First-principles data

According to r2SCAN+rVV10, tetragonal FeGa₂Se₄ in I4̄, tetragonal has a total magnetic moment per atom of 0.00 μB per atom.